{"compound": "Cs2In2(Te4O10)(TeO3)2", "space_group": "P-1", "system": "(11-1) slab, O-terminated, with O (out of CsO2), CsO (out of CsO2) and Te beneath, from the bulk band edges", "method": "r²SCAN", "ionisation energy [eV]": 6.13}
{"compound": "Tm2ReB6 (thulium rhenium boride)", "space_group": "Pbam", "system": "(100) slab, B-terminated, with a half layer of B and Tm beneath", "method": "r²SCAN", "E_vac − EF [eV]": 4.14}
{"compound": "α-stannous selenide", "system": "As_{Se} defect, in the growth that favours it most", "method": "r2SCAN+rVV10 with HSE06 band edges", "formation energy for EF in the middle of the band gap [eV]": 0.38}
{"compound": "calcite-type FeBO3", "space_group": "R-3c", "system": "(10-14) surface, ending in O over FeBO", "method": "r2SCAN+U", "outward shift δz of outer O atoms with respect to mid-slab [angstrom]": -0.05}